Calculated properties

[detailed balance with unit sticking on r2SCAN+rVV10//rev-vdW-DF2] CH3CH2CH3 adsorbed on Al/Ir-terminated IrAl(110) (remark: the same calculation in rev-vdW-DF2 missed its lab check on binding energies): log₁₀ of the desorption rate coefficient in s⁻¹ at 200 °C = 10.9, log₁₀ of the desorption rate coefficient in s⁻¹ at 300 °C = 11.6, log₁₀ of the desorption rate coefficient in s⁻¹ at 400 °C = 12.0
[detailed balance with unit sticking on optB88-vdW//rev-vdW-DF2] Ru(0001) with adsorbed POF₃ (remark: the same calculation in rev-vdW-DF2 missed its lab check on binding energies; some starts fell apart, so it may be short-lived): log₁₀ of the desorption rate coefficient in s⁻¹ at 200 °C = 6.6, log₁₀ of the desorption rate coefficient in s⁻¹ at 300 °C = 8.3, log₁₀ of the desorption rate coefficient in s⁻¹ at 400 °C = 9.4
[detailed balance with unit sticking on optB88-vdW//rev-vdW-DF2] SiH3Br adsorbed on Si-terminated Mo5Si3(110) (remark: the same calculation in rev-vdW-DF2 missed its lab check on binding energies): log₁₀ of the desorption rate coefficient in s⁻¹ at 200 °C = 3.7, log₁₀ of the desorption rate coefficient in s⁻¹ at 300 °C = 5.9, log₁₀ of the desorption rate coefficient in s⁻¹ at 400 °C = 7.5
[detailed balance with unit sticking on r2SCAN+rVV10//rev-vdW-DF2] CH₃C(CH₃)NH surface species on a TaSi₂(101̄2) slab with silicon termination (remark: the same calculation in rev-vdW-DF2 missed its lab check on binding energies): log₁₀ of the desorption rate coefficient in s⁻¹ at 200 °C = -0.4, log₁₀ of the desorption rate coefficient in s⁻¹ at 300 °C = 3.0, log₁₀ of the desorption rate coefficient in s⁻¹ at 400 °C = 5.3